First-principles data

With HSE, we obtain for the (110) surface of cubic SrCaSn (F-43m) (film thickness 13.6 Å) an electron affinity (EA) of 2.7 eV.
Calculations on a (010)-oriented film of KCNS (≈13 Å thick, S → Te substitution at the outermost S sites) with rVV10 yield an electron affinity (EA) of 2.1 eV.